Calculated properties

## rhombohedral ZrRuN2 (R-3m)
PET-OMat-S (machine-learned potential) results
remark: without LO-TO splitting
top optical phonon: 595 cm-1

## In5PAs4 (Cm), -1.5% biaxial strain in the (001) plane
HSEsol results
calculated smallest direct gap: 0.488 eV

## trigonal PdInSn2 (P-3m1), (10-10) biaxial strain, ε = -2.4%
revPBE results
density of states within about 0.2 eV of the Fermi level: 0.364 states/eV per atom
mean Fermi velocity: 7.884 10⁵ m/s

## hexagonal BiTaP2Cl2 (P-6m2)
rev-vdW-DF2 results
volume: 21.0 Å³/atom

## tetragonal ordered Cd0.5Zn0.5Se (P-4m2)
DFT-LDA results
shear modulus (Hill average): 22.61 GPa
Young's modulus (Hill average): 60.77 GPa
elastic constant C11: 100.5 GPa
elastic constant C12: 36.49 GPa
elastic constant C13: 56.27 GPa

## rhombohedral strontium nitride bromide (Sr2NBr) (R-3m)
MS2 results
remark: doubtful: it includes the strain energy of another functional's geometry
energy of formation: -1.38 eV/atom

## cubic EuAg3 (Fm-3m)
DFT-LDA results
mean Fermi velocity: 3.100 10⁵ m/s
largest spin moment on one atom: 6.639 μB

## rhombohedral BaSrNI (R3m)
revTPSS results
volume: 29.6 Å³/atom